DFT results

formula	space group	case	expt.	functional	cell length c [Å]	theoretical density [g/cm³]	average distance from each atom to its closest neighbor [Å]	shortest Si nearest-neighbour distance [Å]	largest Si–ligand distance in the first coordination shell [Å]	εzz (z normal to the (100) plane) [%]
LaFeSi (lanthanum iron silicide)	P4/nmm	+1.5% biaxial strain in the (100) plane	unstrained LaFeSi (PbFCl type, P4/nmm): a = 4.062, c = 7.179 Å	r2SCAN	7.345	6.004	2.530	2.304	2.329	-0.740